Simulation summary

We ran HSE on a P substitutional on N adjacent to a Mn substitutional on Ga in hexagonal GaN (charge +1, spin 3/2, about Cs symmetry, nucleus: Mn with 3 N at 1.88 to 1.89 Å and 1 P at 2.21 Å, part of the defect and with the most spin) (remark: transition-metal guests' couplings missed their lab check; the orbital term is left out, and may be large) and found that its lowest-magnitude ⁵⁵Mn principal HFCC Aii is -55.6 MHz, its manganese-55 hyperfine tensor eigenvalue with the second-largest absolute value is -61.5 MHz, its strongest principal component of the manganese-55 hyperfine interaction is -85.1 MHz and its ⁵⁵Mn A_iso (core-polarisation contribution) is -259 MHz.

We ran HSE on a Mn substitutional on Hf in ordered Hf₀.₅Zr₀.₅O₂ (space group Pc) (polar orthorhombic phase, Hf and Zr in alternate (001) planes, charge -2, spin 5/2, about C1 symmetry, nucleus: Mn with 6 O at 2.09 to 2.34 Å, part of the defect and with the most spin) (remark: transition-metal guests' couplings missed their lab check; the orbital term is left out, and may be large) and found that its lowest-magnitude ⁵⁵Mn principal HFCC Aii is -161 MHz, its manganese-55 hyperfine tensor eigenvalue with the second-largest absolute value is -163 MHz, its strongest principal component of the manganese-55 hyperfine interaction is -164 MHz and its ⁵⁵Mn A_iso (core-polarisation contribution) is -240 MHz.